Simulation summary

r2SCAN on r2SCAN+rVV10 geometries gives a free-standing (110) film of 8 cation layers cut from polar orthorhombic (Pca21) ZrO2 (polar axis c, with 3 NH3 taken up on each face per 37 Å² cell) (remark: not checked against measurements) a surface energy γ (mean of both faces, relative to the crystal and free NH3 at 0 K) of 0.3 J/m², an E_form from bulk monoclinic P21/c and free molecular NH3 at 0 K of 133.6 meV per cation, a bulk energy difference ΔE, parent phase minus monoclinic (P21/c) phase of 50.0 meV per cation and an E_ads per NH3 on the clean slab (negative if exothermic) of -1.056 eV.
PBEsol on r2SCAN+rVV10 geometries predicts that a free-standing (100) film of 8 cation layers cut from tetragonal (P42/nmc) HfO2 (indexed on a 3.6 × 3.6 × 5.2 Å cell, with 2 H2O taken up on each face per 37 Å² cell) (remark: the same calculation in r2SCAN+rVV10 missed its lab check) has a surface energy γ (mean of both faces, relative to the crystal and free H2O at 0 K) of 0.1 J/m².
LDA on r2SCAN+rVV10 geometries gives a free-standing (010) film of 6 cation layers cut from polar orthorhombic (Pca21) Hf0.5Zr0.5O2 (polar axis c, Hf and Zr in alternate planes, with 1 HF taken up on each face per 27 Å² cell) (remark: not checked against measurements) a surface energy γ (mean of both faces, relative to the crystal and free HF at 0 K) of 0.5 J/m², an E_form from bulk monoclinic P21/c and free molecular HF at 0 K of 174.0 meV per cation, a bulk energy difference ΔE, parent phase minus monoclinic (P21/c) phase of 43.3 meV per cation and an E_ads per HF on the clean slab (negative if exothermic) of -2.572 eV.